DFT results

rev-vdW-DF2 gives Hf in place of one Al atom 2.3 Å below the Al-terminated θ-CuAl2(001) surface a height of Hf relative to the top atomic plane of the clean surface of -2.21 Å, an off-site displacement of Hf of 0.12 Å, a nearest-neighbor Hf–Cu distance of 2.67 Å, a nearest-neighbor Hf–Al distance of 2.85 Å, an AIM atomic charge q_Hf of 1.06 e and a maximum atomic displacement d_max in the host of 0.28 Å. transition-state theory on r²SCAN+rVV10 gives the reaction Si2H6(g) → SiH3* + SiH3* (dissociative adsorption) at the two atoms of one dimer (bare Si and bare Si) on Si(001) 2×1 surface, H-terminated away from the reaction site, with one As atom in the nearest top-layer site of the same kind not bonded to the reaction site (no H on As, 2.36 nm² cell) (remark: this method missed its lab check on barriers) a log10 of the number of barrier crossings per second per free site from the gas at 1 Torr, 400 °C of 1.5, a log10 of the number of barrier crossings per second per free site from the gas at 1 Torr, 600 °C of 1.7, a log10 of the number of barrier crossings per second per free site from the gas at 1 Torr, 800 °C of 1.9, a log10 of the number of barrier crossings per second per free site from the gas at 1 Torr, 1000 °C of 2.0, a log10[k(400 °C)/s⁻¹], starting from the adsorbed state of 9.2 and a log10[k(600 °C)/s⁻¹], starting from the adsorbed state of 10.0. r²SCAN+rVV10 gives a free-standing (110) film of 11 cation layers cut from zinc blende (F-43m) ZnO (indexed on a 4.5 × 4.5 × 4.5 Å cell, bare) (remark: not checked against measurements) a mean interplanar spacing of cation planes 1 and 2 over both film surfaces, indexed from each surface inwards of 1.325 Å, a mean interplanar spacing of cation planes 2 and 3 over both film surfaces, indexed from each surface inwards of 1.679 Å, a mean interplanar spacing of cation planes 3 and 4 over both film surfaces, indexed from each surface inwards of 1.575 Å, a mean interplanar spacing of cation planes 4 and 5 over both film surfaces, indexed from each surface inwards of 1.619 Å and a mean interplanar spacing of cation planes 5 and 6 over both film surfaces, indexed from each surface inwards of 1.602 Å. LDA gives Al-substituted Ga₀.₇₅Sc₀.₂₅N in the rocksalt structure (Al cation-site fraction 16.7%) (stress-free, one quasi-random Ga28Sc12Al8N48 cell) an a-axis lattice constant of 4.229 Å. ωB97M-V//r²SCAN+rVV10 with a CCSD(T) cluster correction predicts that the reaction Si3H8(g) + H* → Si2H5* + SiH4(g) (exchange with a surface group; the molecule's Si atom gives one of its own H atoms to the leaving group, and takes the surface's) at a surface Si atom that is rebonded to a step on H-terminated Si(001)-(2×1) with rebonded SB steps (4.73 nm² cell) (remark: not checked against measurements) has an activation energy from the adsorbed state of 1.87 eV, an apparent activation energy (TS relative to the separated reactants) of 1.30 eV, a reverse activation energy from the adsorbed products of 2.11 eV and an overall barrier height, largest energy difference between any state and a later, higher one, counting desorption of 1.87 eV. harmonic transition-state theory on RPBE//rev-vdW-DF2 gives conversion of the ring species cyclo[C(CHCH₂)CHCHCHCHCH]* to cyclo[C(CHCH)CHCHCHCHCH]* with release of H* onto Mo(321) a log10 of the forward rate coefficient in s⁻¹ at 200 °C of 2.8, a log10 of the forward rate coefficient in s⁻¹ at 300 °C of 4.6, a log10 of the forward rate coefficient in s⁻¹ at 400 °C of 5.9, a log10 of the reverse rate constant in s⁻¹ at 300 °C, per site at unit coverages of 1.7 and a log₁₀ of the surface reaction probability per collision from the gas phase at 300 °C of 0.0. PBEsol + Landauer transport predicts that a C11b MoSi₂ bicrystal with Sn-for-Mo substitution at its (112)[11̄0] symmetric tilt boundary (4.89 solute atoms per nm²) (remark: the same calculation in r2SCAN missed its lab check on pure metals' clean boundaries; the solute changed the boundary's structure; may not be converged; sensitive to the cell, as the crystal has few channels) has an excess specific resistance relative to the clean boundary of 5.7 fΩ m², a specific resistance (resistance × area) of 19.4 fΩ m², a mean electron reflectance of 73.7 % and a Landauer conductance per unit area of 0.03794 ×10¹⁵ S/m². PBE0-D3(BJ)/SMD//B3LYP-D4 with no outer waters gives the aqueous conversion of [Ti(C6H5O)(OH)3(H2O)] (distorted trigonal bipyramidal, singlet, ligand bound by 1 phenolic O) to [Ti(C6H6O)(OH)4] (trigonal bipyramidal, singlet, ligand bound by 1 phenolic OH) (balanced by liquid water; ligand, in any protonation state: phenolate) (remark: not checked against measurements) a standard ΔG at 25 °C of 18.1 kJ mol⁻¹. HSE06 on r²SCAN+rVV10 geometries predicts that the polar Pca2₁ phase of ZrO₂ with 6.25 cat.% Ge ((001) film at -3% biaxial strain, one quasi-random Zr30Ge2O64 cell, uniform polarization reversal with the polar and spacer layers swapping roles) (remark: not checked against measurements) has an energy barrier for polarization reversal of 23.4 meV per formula unit. CCSD(T)//ωB97X-D3(BJ) predicts that the reaction HCS(g) → CS(g) + H(g) (remark: not checked against measurements) has a dissociation energy at 0 K of 2.11 eV. r²SCAN on HSE06 geometries predicts that Ti on In's site next to interstitial O in bixbyite In2O3 (Ia-3) (charge 0, spin 1/2, on the In site with 6 O at a mean 2.19 Å, about C1 symmetry, nucleus: O with 1 Ti at 1.95 Å, 1 O at 2.04 Å and 2 In at 2.12 to 2.23 Å, 2.04 Å from the atom with the most spin) (remark: this charge is never the stable one) has a ¹⁷O quadrupole coupling constant of -4.13 MHz and a site spin magnetisation (Voronoi-cell integration) of 0.448 electrons. PBE0-D3(BJ)//ωB97X-D3(BJ) gives the gas-phase dissociative electron attachment e⁻ + AlCl2(NEt2) → AlCl2⁻ + NEt2 (remark: not checked against measurements) an Eth (thermochemical, 0 K) of 1.51 eV. transition-state theory on optB88-vdW//r²SCAN+rVV10 gives the reaction [C6H13S]* + MoCl5 → Cl* + [C6H13S]MoCl4 at a full inhibitor layer of hexanethiol (bound by HexSH → C6H13S* + ½ H2; 6.1 per nm²) on bare W(110) (1.48 nm² cell, gas at 10 Pa) (remark: not checked against measurements; each molecule is taken to wait as the bound ion; from a constrained structure, not a true saddle; the adsorbed precursor is ionized, so this holds only at about one per cell; the top may be a constrained point on the way into the layer; with estimated vibrations) a log10 of the first-order rate constant for reaction of the adsorbed species, in s⁻¹, at 400 °C of -18.9. r²SCAN+rVV10 predicts that an isolated slab of 6 cation layers cleaved from bulk rutile TiO₂ (P42/mnm) along the (100) plane (2×2 cell, with 2 × (O added as a peroxide) on each face per 54 Å² cell) (remark: not checked against measurements; the k-mesh can miss a band edge) has an ionization energy averaged over both surfaces of 7.80 eV, an electron affinity E_vac − EC (avg. of both sides) of 5.38 eV and a calculated electronic band gap (counting any surface states) of 2.42 eV. r²SCAN+rVV10 predicts that one Cu atom on free-standing pristine monolayer 1T-TiS2 (where it lands, in a periodic sheet of 48 atoms) has a WF, atom side of 5.51 eV. HSE06 predicts that interstitial Ti in wurtzite GaN (P63mc) (charge +2, spin 1, about C3v symmetry, nucleus: Ga with 4 N at 1.94 to 1.97 Å, 4.08 Å from the atom with the most spin, mean of 3 alike) (remark: the isotropic part lacks core polarization) has a Fermi contact term for ⁶⁹Ga of -6.26 MHz and a b(⁶⁹Ga) (axial hf term, A∥ = a + 2b) of -0.39 MHz.